Relaxed structures from a DFT study of Ir on In's site in InAl3P4 (P-43m)

They can include metastable forms and reference structures, such as a clean host or a free molecule. Learned potentials proposed many of the starting structures, and made any amorphous part.

A periodic cell (Al36In11IrP48, charge -1, atomic moments summing to 1.7 μB), relaxed in r2SCAN:
96
Lattice="5.5794 11.1589 5.5794 5.5794 5.5794 -11.1589 -5.5794 11.1589 -5.5794" pbc="T T T"
P 1.453 15.285 -12.62
Al 2.784 13.953 -11.165
In 0.001 16.748 -11.171
Al 2.791 19.531 -11.166
P 4.127 9.702 -9.706
P 1.457 12.618 -9.7
P -1.451 15.287 -9.71
P 4.127 15.284 -9.707
P 1.462 18.199 -9.699
P 4.129 20.862 -9.706
Al 5.592 8.324 -8.416
Al 2.791 11.15 -8.373
Al -0.007 13.947 -8.365
Al 5.589 13.957 -8.365
Al 2.79 16.734 -8.366
Al 5.59 19.53 -8.366
Al 2.794 22.319 -8.369
Al 5.567 25.151 -8.413
P 7.029 9.686 -7.054
P 4.126 23.791 -7.053
P 4.118 7.041 -7.047
P 1.448 9.707 -7.031
P -1.468 12.62 -7.041
P 4.121 12.621 -7.042
P 1.448 15.288 -7.026
P 7.043 15.285 -7.031
P 4.118 18.203 -7.037
P 7.051 20.847 -7.021
P 1.456 20.866 -7.031
Al 2.792 8.368 -5.586
Ir -5.578 11.159 -5.577
In -0.012 11.17 -5.578
In 5.598 11.168 -5.591
Al -2.837 13.903 -5.567
Al 2.791 13.951 -5.577
Al 8.416 13.992 -5.566
In -0.011 16.747 -5.561
In 5.59 16.747 -5.581
Al 2.788 19.53 -5.568
Al 8.415 19.482 -5.587
In 5.574 22.32 -5.583
P -4.228 12.508 -4.227
P 9.809 15.389 -4.23
P 1.459 7.038 -4.122
P -1.461 9.706 -4.128
P 4.133 9.709 -4.133
P 1.46 12.62 -4.116
P 7.057 12.63 -4.127
P -1.475 15.266 -4.131
P 4.128 15.287 -4.124
P 1.451 18.209 -4.101
P 7.041 18.196 -4.119
P 4.111 20.871 -4.109
Al 2.786 5.571 -2.788
Al -0.007 8.373 -2.795
Al 5.581 8.372 -2.788
Al -2.833 11.17 -2.833
Al 2.793 11.154 -2.789
Al -0.008 13.952 -2.788
Al 5.59 13.95 -2.791
Al -2.784 16.731 -2.783
Al 2.79 16.74 -2.785
Al 8.412 16.724 -2.834
Al 5.577 19.525 -2.794
Al 0.014 19.573 -2.743
Al 2.744 22.304 -2.748
P 1.454 4.121 -1.453
P -1.463 7.037 -1.463
P 4.117 7.041 -1.459
P 1.452 9.705 -1.453
P -1.474 12.615 -1.474
P 4.121 12.622 -1.461
P 1.453 15.282 -1.45
P 7.049 15.291 -1.468
P -1.46 18.204 -1.461
P 4.105 18.213 -1.454
P 1.35 20.969 -1.348
In 0 5.58 -0.001
Al 2.792 8.376 0.009
In 0.001 11.178 0.001
In 5.578 11.167 0.011
Al 8.366 13.947 -0.002
Al 2.792 13.951 0.011
In 5.575 16.741 -0.005
In -0.001 16.757 -0.001
Al 2.745 19.571 -0.012
P 1.462 7.035 1.462
P 4.127 9.706 1.461
P 1.475 12.613 1.476
P 7.04 12.619 1.461
P 4.138 15.267 1.471
P 1.459 18.2 1.461
Al 2.837 11.17 2.836
Al 5.571 13.903 2.836
Al 2.785 16.729 2.784
P 4.231 12.508 4.232

A periodic cell (Al36In11IrP48, charge +1, atomic moments summing to 0.6 μB), relaxed in r2SCAN:
96
Lattice="5.5794 11.1589 5.5794 5.5794 5.5794 -11.1589 -5.5794 11.1589 -5.5794" pbc="T T T"
Al 0.044 13.986 -13.967
P 1.463 15.288 -12.593
P 4.113 23.775 -12.618
In -0.017 11.184 -11.152
Al 2.783 19.525 -11.163
In 5.577 22.327 -11.155
Al 2.784 8.367 -11.137
Al 2.799 13.95 -11.147
In 0.005 16.75 -11.149
P 4.125 9.71 -9.713
P 1.46 12.622 -9.692
P 7.043 12.625 -9.694
P -1.448 15.287 -9.699
P 4.122 15.297 -9.698
P 1.459 18.203 -9.694
P 7.038 18.212 -9.696
P 4.119 20.87 -9.713
P 7.042 23.768 -9.693
Al 2.81 5.63 -8.406
Al 5.545 8.33 -8.408
Al -0.017 8.392 -8.355
Al 8.36 11.148 -8.375
Al 2.791 11.159 -8.364
Al 0.013 13.967 -8.36
Al 5.574 13.957 -8.373
Al 2.784 16.745 -8.358
Al 8.354 16.731 -8.374
Al 5.567 19.535 -8.368
Al 2.794 22.331 -8.381
Al -2.818 11.211 -8.334
P 7.028 9.663 -7.078
P 4.125 23.814 -7.07
P 4.122 7.04 -7.03
P 1.46 9.706 -7.03
P -1.441 12.623 -7.031
P 4.121 12.628 -7.039
P 1.451 15.305 -7.007
P 7.018 15.305 -7.037
P 9.759 18.096 -6.954
P 4.103 18.218 -7.027
P 1.454 20.886 -7.036
P 7.035 20.854 -7.027
Al 2.801 2.814 -5.591
In 0.01 5.596 -5.583
Al 2.801 8.386 -5.571
In 0.019 11.17 -5.571
In 5.604 11.171 -5.607
Al -2.816 13.916 -5.609
Al 2.791 13.959 -5.571
Al 8.393 13.997 -5.62
In 5.557 16.756 -5.582
Al 2.766 19.548 -5.568
Al -2.79 8.394 -5.527
In -0.022 16.756 -5.549
P 9.867 15.429 -4.259
P -4.219 12.431 -4.228
P 1.473 7.043 -4.117
P -1.424 9.709 -4.112
P 4.149 9.724 -4.129
P 1.468 12.623 -4.115
P 7.071 12.656 -4.142
P -1.491 15.248 -4.123
P 4.117 15.305 -4.12
P 1.434 18.241 -4.074
P 7.01 18.213 -4.123
P 4.079 20.887 -4.093
Al 0.025 2.78 -2.776
Al -2.781 5.574 -2.779
Al 2.801 5.582 -2.786
Al 0.021 8.37 -2.776
Al 5.586 8.381 -2.787
Al -2.779 11.123 -2.783
Al 2.804 11.165 -2.791
Al -0.001 13.944 -2.791
Al 5.584 13.966 -2.807
Al 2.776 16.75 -2.777
Al -0.042 19.581 -2.746
P 1.453 4.131 -1.45
P -1.454 7.044 -1.456
P 4.123 7.051 -1.453
P 1.466 9.717 -1.451
P -1.472 12.624 -1.471
P 4.129 12.637 -1.467
P 1.445 15.289 -1.452
P 7.062 15.303 -1.496
P 4.096 18.224 -1.448
P 1.342 20.997 -1.269
Ir -0.022 0.056 -0.028
In 0.005 5.597 0.004
Al 2.789 8.378 0.004
In -0.004 11.169 -0.003
In 5.575 11.178 -0.008
Al 2.79 13.955 -0.002
P 7.038 12.631 1.444
P 4.12 9.727 1.451
P 4.136 15.264 1.471

A periodic cell (Al18In5IrP24, charge +2), relaxed in HSE06:
48
Lattice="-5.5794 -5.5794 5.5794 -5.5794 5.5794 5.5794 -5.5794 0 -11.1589" pbc="T T T"
Al -8.357 0.082 -8.378
P -7.062 1.496 -7.002
Al -8.374 -2.79 -5.658
In -5.595 -0.001 -5.551
Al -8.387 2.822 -5.511
P -9.851 -4.256 -4.277
P -7.074 -1.499 -4.142
P -9.698 1.435 -4.128
Al -11.225 -2.794 -2.802
Al -2.78 -0.061 -2.78
Al -8.365 -0.026 -2.792
Al -11.085 2.82 -2.821
Al -5.568 2.762 -2.78
P -7.066 -4.146 -1.503
P -9.697 -1.515 -1.496
P -4.165 -1.452 -1.465
P -7.037 1.434 -1.457
P -12.59 1.499 -1.508
P -9.709 4.142 -1.44
In -11.137 -0.007 -0.054
Al -8.369 -2.83 -0.007
In -5.597 -0.004 0.032
Al -8.37 2.772 -0.01
P -1.331 -1.308 1.316
P -12.574 -1.449 1.447
P -9.702 1.433 1.438
P -7.031 4.142 1.421
P -9.672 -4.147 1.487
P -7.037 -1.511 1.476
P -4.156 1.502 1.497
Al -5.517 -2.796 2.78
Al -13.957 -0.06 2.763
Al -8.374 -0.028 2.772
Al -11.173 2.762 2.76
Al -5.658 2.826 2.809
P -9.664 -1.502 4.123
P -4.097 -1.43 4.081
P -7.042 1.432 4.111
P -6.893 -4.254 4.261
In -11.141 -0.004 5.53
Al -8.35 2.822 5.494
Ir -5.59 -5.571 5.579
Al -8.367 -2.793 5.644
In -5.578 0.001 5.57
P -9.678 1.494 6.984
P -7.066 -1.425 7.059
Al -8.384 0.082 8.361
P -9.841 -1.297 9.842

A periodic cell (Al18In5IrP24, charge +1, net moment 1 μB), relaxed in HSE06:
48
Lattice="-5.5794 -5.5794 5.5794 -5.5794 5.5794 5.5794 -5.5794 0 -11.1589" pbc="T T T"
P -7.054 1.483 -7.016
Al -8.386 -2.822 -5.649
In -5.59 -0.003 -5.564
Al -8.374 2.836 -5.555
P -9.839 -4.286 -4.313
P -7.076 -1.497 -4.154
P -12.613 -1.446 -4.122
P -9.702 1.469 -4.139
Al -11.125 2.863 -2.85
Al -11.192 -2.843 -2.843
Al -8.371 -0.01 -2.809
Al -2.775 -0.041 -2.753
Al -5.566 2.774 -2.783
P -7.069 -4.143 -1.502
P -9.699 -1.514 -1.515
P -4.166 -1.454 -1.458
P -7.036 1.436 -1.455
P -12.577 1.499 -1.52
P -9.705 4.14 -1.454
P -15.315 -1.273 -1.375
In -11.133 -0.005 -0.064
Al -8.372 -2.816 -0.007
In -5.6 -0.007 0.044
Al -8.367 2.784 -0.008
P -12.572 -1.448 1.439
P -1.416 -1.259 1.356
P -9.701 1.44 1.44
P -7.036 4.144 1.44
P -9.675 -4.145 1.486
P -7.038 -1.514 1.496
P -4.164 1.498 1.505
Al -13.966 -0.044 2.739
Al -5.552 -2.843 2.829
Al -8.368 -0.011 2.79
Al -2.816 0.057 2.807
Al -11.177 2.773 2.764
Al -5.616 2.861 2.831
P -9.667 -1.494 4.134
P -4.127 -1.448 4.106
P -7.041 1.471 4.122
P -6.914 -4.281 4.307
In -11.149 -0.001 5.544
Al -8.362 2.84 5.543
Al -8.359 -2.816 5.633
In -5.581 0.011 5.569
Ir -5.577 5.507 5.565
P -9.688 1.485 7.003
Al -8.343 0.058 8.334

A periodic cell (Al18In5IrP24, net moment 2 μB), relaxed in HSE06:
48
Lattice="-5.5794 -5.5794 5.5794 -5.5794 5.5794 5.5794 -5.5794 0 -11.1589" pbc="T T T"
P -7.081 1.494 -7.012
Ir -11.155 -5.575 -5.581
Al -8.41 -2.864 -5.599
In -5.617 0 -5.58
Al -8.409 2.878 -5.573
P -9.788 -4.311 -4.203
P -7.08 -1.493 -4.146
P -9.707 1.482 -4.138
Al -11.171 -2.861 -2.831
Al -5.595 -2.796 -2.801
Al -8.38 -0.001 -2.807
Al -2.795 -0.021 -2.798
Al -11.146 2.875 -2.841
P -7.033 -4.134 -1.457
P -9.707 -1.496 -1.498
P -4.15 -1.447 -1.464
P -7.033 1.442 -1.458
P -12.585 1.494 -1.506
P -9.703 4.136 -1.439
Al -8.368 -2.797 -0.002
In -11.146 0 -0.044
In -5.585 -0.002 0.035
Al -8.366 2.782 -0.003
P -1.379 -1.247 1.373
P -7.031 4.138 1.433
P -9.705 -4.136 1.451
P -7.025 -1.498 1.492
P -12.585 -1.444 1.456
P -9.7 1.443 1.453
P -4.151 1.493 1.499
Al -5.565 -2.864 2.828
Al -11.143 -2.795 2.793
Al -13.941 -0.02 2.792
Al -8.355 -0.003 2.8
Al -2.807 0.03 2.804
Al -5.589 2.873 2.832
P -9.656 -1.493 4.139
P -4.125 -1.475 4.122
P -7.03 1.482 4.13
P -6.953 -4.316 4.206
Al -8.326 -2.863 5.593
In -11.117 0.001 5.569
In -5.578 0.001 5.574
Al -8.326 2.878 5.566
P -7.03 -1.472 7.031
P -9.655 1.494 7.007
Al -8.349 0.029 8.348
P -9.778 -1.253 9.776

A periodic cell (Al18In5IrP24, charge -1, net moment 3 μB), relaxed in HSE06:
48
Lattice="-5.5794 -5.5794 5.5794 -5.5794 5.5794 5.5794 -5.5794 0 -11.1589" pbc="T T T"
P -7.051 1.471 -7.037
Al -8.416 -2.829 -5.582
In -5.589 0.006 -5.586
Al -8.41 2.832 -5.602
P -9.808 -4.222 -4.231
P -7.053 -1.469 -4.139
P -9.704 1.461 -4.13
Al -11.158 -2.831 -2.839
Al -5.586 -2.786 -2.792
Al -8.372 0 -2.798
Al -11.175 2.832 -2.836
Al -2.742 0.018 -2.747
P -7.049 -4.133 -1.47
P -9.708 -1.474 -1.477
P -4.117 -1.456 -1.46
P -12.615 1.474 -1.477
P -7.028 1.451 -1.453
P -9.706 4.129 -1.463
Al -8.367 -2.79 -0.002
In -11.168 -0.002 -0.026
In -5.561 -0.001 0.017
Al -8.367 2.8 -0.003
P -1.35 -1.347 1.349
P -9.705 1.452 1.449
P -9.689 -4.135 1.464
P -12.617 -1.453 1.452
P -7.023 -1.471 1.469
P -4.12 1.476 1.473
P -7.031 4.13 1.458
Al -13.993 0.017 2.741
Al -2.747 -0.009 2.747
Al -11.151 -2.786 2.784
Al -5.577 -2.83 2.832
Al -8.363 -0.002 2.792
Al -5.561 2.833 2.83
P -9.684 -1.47 4.132
P -4.107 -1.447 4.106
P -7.035 1.463 4.123
P -6.927 -4.222 4.225
Ir -5.578 -5.575 5.577
Al -8.319 -2.829 5.575
In -11.147 0.004 5.577
In -5.579 -0.01 5.574
Al -8.327 2.832 5.598
P -7.049 -1.447 7.048
P -9.688 1.47 7.03
Al -8.409 -0.007 8.405
P -9.805 -1.346 9.804

A periodic cell (Al18In5IrP24, charge -2, net moment 2 μB), relaxed in HSE06:
48
Lattice="-5.5794 -5.5794 5.5794 -5.5794 5.5794 5.5794 -5.5794 0 -11.1589" pbc="T T T"
P -7.048 1.474 -7.036
Al -8.442 -2.868 -5.564
In -5.589 0.007 -5.592
Al -8.407 2.859 -5.627
P -9.858 -4.283 -4.289
P -7.062 -1.466 -4.146
P -9.708 1.492 -4.136
Al -11.138 -2.87 -2.874
Al -11.203 2.87 -2.852
Al -5.593 -2.775 -2.789
Al -8.383 0.014 -2.809
Al -2.72 0.043 -2.716
P -7.055 -4.131 -1.473
P -9.712 -1.475 -1.487
P -4.118 -1.451 -1.462
P -12.607 1.481 -1.482
P -7.029 1.456 -1.455
P -9.7 4.136 -1.472
P -15.298 -1.315 -1.424
Al -8.367 -2.777 0
In -11.169 0.001 -0.033
In -5.561 0 0.024
Al -8.369 2.809 -0.004
P -1.421 -1.297 1.408
P -9.684 -4.133 1.468
P -7.018 -1.473 1.482
P -12.614 -1.446 1.454
P -9.706 1.457 1.452
P -4.13 1.479 1.478
P -7.039 4.135 1.466
Al -14.016 0.042 2.71
Al -11.144 -2.775 2.783
Al -8.354 0.011 2.804
Al -2.791 -0.012 2.788
Al -5.536 2.868 2.844
Al -5.598 -2.874 2.869
P -9.679 -1.464 4.141
P -4.132 -1.467 4.131
P -7.032 1.493 4.131
P -6.884 -4.28 4.288
Al -8.299 -2.864 5.56
In -11.149 0.01 5.585
In -5.578 -0.002 5.574
Al -8.323 2.865 5.627
Ir -5.569 5.423 5.565
P -7.025 -1.464 7.021
P -9.687 1.476 7.028
Al -8.364 -0.007 8.364

A periodic cell (Al18In5IrP24, charge -4), relaxed in HSE06:
48
Lattice="-5.5794 -5.5794 5.5794 -5.5794 5.5794 5.5794 -5.5794 0 -11.1589" pbc="T T T"
P -7.062 1.446 -7.072
Al -8.458 2.836 -5.675
In -5.599 0.008 -5.616
Al -8.484 -2.884 -5.545
P -9.852 -4.263 -4.253
P -7.057 -1.462 -4.148
P -9.726 1.464 -4.143
Al -11.14 -2.878 -2.89
Al -11.256 2.833 -2.868
Al -5.598 -2.771 -2.781
Al -8.398 0.004 -2.817
Al -2.705 0.048 -2.716
P -7.061 -4.129 -1.46
P -9.731 -1.462 -1.472
P -4.1 -1.469 -1.461
P -12.655 1.446 -1.463
P -7.038 1.454 -1.467
P -9.723 4.107 -1.486
Al -8.38 -2.766 -0.001
In -11.204 -0.009 -0.019
In -5.551 -0.007 0.001
Al -8.38 2.807 -0.01
P -9.706 -4.134 1.449
P -12.658 -1.467 1.441
P -4.1 1.448 1.447
P -9.721 1.455 1.449
P -7.02 -1.46 1.459
P -7.038 4.105 1.468
Al -2.713 -0.082 2.69
Al -14.051 0.049 2.698
Al -11.165 -2.768 2.763
Al -8.363 0.002 2.797
Al -5.508 2.826 2.849
Al -5.615 -2.883 2.875
P -9.707 -1.461 4.131
P -4.111 -1.473 4.096
P -7.042 1.465 4.127
P -6.907 -4.261 4.236
P -4.274 4.234 4.242
Al -8.275 -2.879 5.526
In -5.591 -0.054 5.568
In -11.165 0.008 5.596
Ir -5.582 5.575 5.562
Al -8.301 2.841 5.661
P -6.894 4.247 6.889
P -7.067 -1.47 7.046
P -9.698 1.445 7.051
Al -8.465 -0.077 8.451

A periodic cell (Al18In5IrP24, charge -3, net moment 1 μB), relaxed in HSE06:
48
Lattice="-5.5794 -5.5794 5.5794 -5.5794 5.5794 5.5794 -5.5794 0 -11.1589" pbc="T T T"
P -6.924 -1.267 -9.792
P -9.696 -1.48 -7.026
P -7.074 1.48 -7.038
Ir -11.147 -5.572 -5.575
In -11.152 -0.019 -5.575
In -5.61 0.02 -5.6
Al -8.433 2.892 -5.635
Al -8.456 -2.896 -5.539
P -9.795 -4.299 -4.199
P -12.608 -1.477 -4.12
P -7.063 -1.463 -4.142
P -9.707 1.497 -4.132
Al -11.129 -2.889 -2.865
Al -11.213 2.883 -2.851
Al -5.59 -2.76 -2.772
Al -8.383 0.021 -2.805
Al -2.742 0.049 -2.753
Al -13.969 -0.042 -2.747
P -9.714 -1.462 -1.476
P -4.109 -1.442 -1.453
P -12.61 1.477 -1.472
P -7.024 1.467 -1.454
P -9.702 4.134 -1.452
P -7.02 -4.115 -1.425
P -15.374 -1.272 -1.359
Al -8.361 -2.753 0.011
In -11.168 0.011 -0.018
In -5.552 0.011 0.029
Al -8.364 2.812 0.006
P -9.706 -4.117 1.443
P -7.003 -1.461 1.493
P -12.615 -1.438 1.464
P -9.702 1.467 1.47
P -4.114 1.478 1.486
P -7.026 4.132 1.465
Al -11.139 -2.76 2.784
Al -13.98 0.05 2.767
Al -8.342 0.019 2.818
Al -2.756 -0.045 2.757
Al -5.593 -2.895 2.88
Al -5.513 2.884 2.863
P -7.02 1.497 4.145
P -6.929 -4.302 4.217
P -9.666 -1.464 4.152
Al -8.27 -2.893 5.551
In -11.118 0.016 5.61
Al -8.29 2.894 5.649
P -9.652 1.48 7.045

A periodic cell (Al18In5IrP24), relaxed in HSE06 with forces of up to 0.11 eV/Å left:
48
Lattice="-5.5794 -5.5794 5.5794 -5.5794 5.5794 5.5794 -5.5794 0 -11.1589" pbc="T T T"
P -7.052 1.478 -7.028
Al -8.395 -2.855 -5.629
In -5.587 0.001 -5.576
Al -8.356 2.862 -5.588
P -9.845 -4.329 -4.36
P -7.077 -1.487 -4.159
P -12.589 -1.465 -4.147
P -9.697 1.503 -4.148
Al -11.165 -2.888 -2.885
Al -11.151 2.914 -2.878
Al -5.605 -2.795 -2.806
Al -13.868 0.047 -2.846
Al -8.379 0.005 -2.815
Al -2.764 -0.012 -2.711
P -7.072 -4.144 -1.498
P -9.701 -1.518 -1.524
P -7.032 1.444 -1.451
P -12.555 1.518 -1.531
P -9.691 4.146 -1.463
P -4.172 -1.449 -1.449
P -15.223 -1.244 -1.423
In -11.13 0.002 -0.073
Al -8.368 -2.803 -0.001
Al -8.365 2.794 0
In -5.599 -0.002 0.062
P -12.558 -1.444 1.442
P -1.485 -1.203 1.394
P -9.702 1.446 1.449
P -9.672 -4.146 1.488
P -7.03 -1.517 1.519
P -4.177 1.511 1.521
P -7.046 4.155 1.462
Al -13.976 -0.021 2.708
Al -11.133 -2.795 2.801
Al -8.356 0.006 2.809
Al -2.862 0.041 2.837
Al -5.581 -2.894 2.888
Al -5.587 2.901 2.86
P -4.149 -1.468 4.138
P -7.043 1.506 4.144
P -9.669 -1.476 4.152
P -6.907 -4.328 4.377
Al -8.351 -2.844 5.62
In -11.152 0.011 5.569
In -5.578 0.022 5.573
Al -8.37 2.871 5.593
Ir -5.557 5.388 5.558
P -9.686 1.483 7.028

A periodic cell (Al18In5IrP24, charge -2), relaxed in HSE06:
48
Lattice="-5.5794 -5.5794 5.5794 -5.5794 5.5794 5.5794 -5.5794 0 -11.1589" pbc="T T T"
P -6.963 -1.175 -9.755
P -9.72 -1.515 -7.001
P -7.104 1.504 -7.017
Ir -11.147 -5.564 -5.574
In -11.149 0 -5.577
In -5.64 0.012 -5.602
Al -8.429 2.945 -5.614
Al -8.439 -2.933 -5.55
P -9.754 -4.382 -4.165
P -12.576 -1.512 -4.147
P -7.086 -1.482 -4.146
P -9.711 1.527 -4.141
Al -11.13 -2.926 -2.857
Al -11.189 2.934 -2.851
Al -5.592 -2.77 -2.784
Al -13.898 -0.018 -2.814
Al -8.39 0.026 -2.817
Al -2.801 0.023 -2.814
P -9.707 -1.48 -1.499
P -4.136 -1.43 -1.464
P -12.579 1.494 -1.504
P -7.024 1.455 -1.456
P -6.992 -4.114 -1.407
P -15.332 -1.177 -1.395
P -9.692 4.143 -1.43
Al -8.359 -2.761 0.008
In -11.147 0.013 -0.037
In -5.566 0.013 0.048
Al -8.359 2.796 0.006
P -9.73 -4.116 1.419
P -7.026 4.144 1.442
P -7.007 -1.48 1.511
P -12.583 -1.428 1.471
P -9.692 1.456 1.47
P -4.138 1.496 1.515
Al -11.13 -2.77 2.792
Al -13.917 0.022 2.825
Al -8.327 0.025 2.828
Al -2.821 -0.019 2.822
Al -5.588 -2.929 2.868
Al -5.529 2.935 2.863
P -6.966 -4.383 4.18
P -9.635 -1.483 4.154
P -7.01 1.53 4.152
Al -8.279 -2.929 5.559
In -11.08 0.011 5.607
Al -8.292 2.946 5.626
P -9.617 1.503 7.025

A periodic cell (Al18In5IrP24, charge -1, net moment 1 μB), relaxed in HSE06:
48
Lattice="-5.5794 -5.5794 5.5794 -5.5794 5.5794 5.5794 -5.5794 0 -11.1589" pbc="T T T"
Al -8.427 0.024 -8.298
P -9.727 -1.489 -6.997
P -7.073 1.505 -7.005
Al -8.428 -2.896 -5.57
In -11.149 0.023 -5.576
In -5.61 0.013 -5.577
Al -8.399 2.916 -5.596
Ir -11.141 5.421 -5.584
P -9.827 -4.355 -4.252
P -12.571 -1.486 -4.151
P -7.081 -1.48 -4.146
P -9.705 1.525 -4.134
Al -11.14 -2.895 -2.856
Al -13.87 0.027 -2.852
Al -5.594 -2.777 -2.791
Al -8.383 0.021 -2.81
Al -2.76 0.016 -2.755
Al -11.174 2.922 -2.843
P -7.03 -4.125 -1.452
P -9.704 -1.487 -1.497
P -4.141 -1.434 -1.458
P -12.573 1.506 -1.503
P -7.025 1.454 -1.451
P -15.261 -1.209 -1.448
P -9.691 4.152 -1.439
Al -8.36 -2.777 0.008
In -11.142 0.013 -0.04
Al -8.359 2.802 0.005
In -5.572 0.01 0.05
P -1.446 -1.19 1.447
P -7.029 4.153 1.45
P -9.692 -4.127 1.464
P -7.011 -1.49 1.511
P -12.578 -1.43 1.467
P -9.692 1.457 1.464
P -4.146 1.503 1.515
Al -11.128 -2.776 2.801
Al -13.96 0.016 2.767
Al -8.335 0.02 2.82
Al -5.548 2.919 2.85
Al -5.578 -2.901 2.87
P -7.017 1.525 4.145
P -9.641 -1.479 4.155
P -6.901 -4.355 4.271
Al -8.295 -2.892 5.584
In -11.11 0.014 5.585
Al -8.315 2.921 5.61
P -9.645 1.506 7.014

A periodic cell (Al18In5IrP24, charge +2), relaxed in DD-RSH-CAM:
48
Lattice="-5.5794 -5.5794 5.5794 -5.5794 5.5794 5.5794 -5.5794 0 -11.1589" pbc="T T T"
Al -8.357 0.076 -8.371
P -7.062 1.494 -7.001
Al -8.37 -2.789 -5.659
In -5.595 -0.006 -5.552
Al -8.389 2.821 -5.513
P -9.847 -4.254 -4.274
P -7.075 -1.501 -4.138
P -9.697 1.44 -4.122
Al -11.223 -2.794 -2.798
Al -2.787 -0.057 -2.785
Al -8.364 -0.026 -2.79
Al -11.092 2.823 -2.822
Al -5.573 2.763 -2.777
P -7.061 -4.142 -1.504
P -9.693 -1.515 -1.497
P -4.158 -1.455 -1.466
P -7.041 1.434 -1.453
P -12.594 1.495 -1.51
P -9.707 4.139 -1.447
In -11.139 -0.009 -0.055
Al -8.369 -2.832 -0.009
In -5.596 -0.007 0.033
Al -8.369 2.778 -0.008
P -1.331 -1.302 1.31
P -12.579 -1.451 1.448
P -9.698 1.435 1.437
P -7.032 4.142 1.429
P -9.679 -4.14 1.485
P -7.043 -1.512 1.476
P -4.146 1.497 1.496
Al -5.521 -2.794 2.78
Al -13.952 -0.058 2.767
Al -8.374 -0.026 2.772
Al -11.168 2.763 2.759
Al -5.651 2.824 2.804
P -9.662 -1.505 4.117
P -4.101 -1.436 4.084
P -7.045 1.44 4.107
P -6.896 -4.256 4.261
In -11.14 -0.009 5.529
Al -8.354 2.817 5.5
Ir -5.585 -5.564 5.578
Al -8.367 -2.789 5.643
In -5.579 0.009 5.569
P -9.683 1.491 6.99
P -7.06 -1.429 7.058
Al -8.383 0.078 8.356
P -9.842 -1.296 9.841

A periodic cell (Al18In5IrP24, charge +1, net moment 1 μB), relaxed in DD-RSH-CAM:
48
Lattice="-5.5794 -5.5794 5.5794 -5.5794 5.5794 5.5794 -5.5794 0 -11.1589" pbc="T T T"
P -7.058 1.487 -7.016
Al -8.39 -2.825 -5.65
In -5.591 -0.003 -5.563
Al -8.378 2.841 -5.556
P -9.846 -4.29 -4.319
P -7.081 -1.501 -4.153
P -12.616 -1.447 -4.119
P -9.701 1.472 -4.138
Al -11.126 2.867 -2.854
Al -11.194 -2.847 -2.847
Al -8.372 -0.011 -2.81
Al -5.566 2.774 -2.782
Al -2.77 -0.041 -2.749
P -7.074 -4.143 -1.506
P -9.697 -1.52 -1.52
P -4.164 -1.456 -1.461
P -7.037 1.437 -1.456
P -12.578 1.504 -1.524
P -9.703 4.138 -1.456
P -15.316 -1.266 -1.375
In -11.134 -0.005 -0.067
Al -8.372 -2.817 -0.007
In -5.598 -0.008 0.046
Al -8.367 2.784 -0.008
P -12.574 -1.45 1.441
P -1.416 -1.252 1.356
P -9.699 1.441 1.441
P -7.037 4.143 1.442
P -9.67 -4.144 1.491
P -7.04 -1.519 1.5
P -4.163 1.503 1.509
Al -13.971 -0.044 2.735
Al -5.551 -2.846 2.832
Al -8.367 -0.012 2.792
Al -2.815 0.058 2.807
Al -11.178 2.772 2.764
Al -5.615 2.866 2.835
P -9.662 -1.499 4.133
P -4.124 -1.45 4.103
P -7.043 1.474 4.121
P -6.907 -4.285 4.313
In -11.148 -0.001 5.543
Al -8.358 2.844 5.544
Al -8.355 -2.82 5.634
In -5.581 0.011 5.569
Ir -5.577 5.505 5.565
P -9.685 1.488 7.003
Al -8.344 0.058 8.334

A periodic cell (Al18In5IrP24, net moment 2 μB), relaxed in DD-RSH-CAM:
48
Lattice="-5.5794 -5.5794 5.5794 -5.5794 5.5794 5.5794 -5.5794 0 -11.1589" pbc="T T T"
P -7.085 1.498 -7.013
Al -8.413 -2.867 -5.598
In -5.619 0 -5.581
Al -8.412 2.882 -5.574
P -9.788 -4.315 -4.202
P -7.084 -1.496 -4.145
P -9.706 1.485 -4.136
Al -11.171 -2.864 -2.833
Al -5.595 -2.796 -2.801
Al -8.381 -0.001 -2.808
Al -2.795 -0.021 -2.799
Al -11.147 2.878 -2.844
P -7.034 -4.133 -1.458
P -9.705 -1.5 -1.502
P -4.148 -1.449 -1.467
P -7.035 1.443 -1.459
P -12.587 1.498 -1.509
P -9.701 4.134 -1.442
Al -8.368 -2.797 -0.002
In -11.146 0 -0.046
In -5.584 -0.002 0.037
Al -8.366 2.782 -0.003
P -1.38 -1.242 1.374
P -7.033 4.137 1.435
P -9.704 -4.135 1.452
P -7.027 -1.501 1.496
P -12.588 -1.445 1.458
P -9.699 1.444 1.455
P -4.149 1.497 1.502
Al -5.566 -2.867 2.83
Al -11.143 -2.795 2.793
Al -13.94 -0.02 2.793
Al -8.355 -0.003 2.801
Al -2.807 0.03 2.804
Al -5.588 2.876 2.835
P -9.652 -1.498 4.137
P -4.122 -1.478 4.119
P -7.031 1.485 4.129
P -6.954 -4.32 4.206
Ir -5.576 -5.575 5.577
Al -8.323 -2.865 5.593
In -11.115 0.001 5.569
In -5.577 0 5.574
Al -8.324 2.881 5.568
P -7.032 -1.475 7.033
P -9.652 1.498 7.008
Al -8.348 0.029 8.348
P -9.777 -1.248 9.775
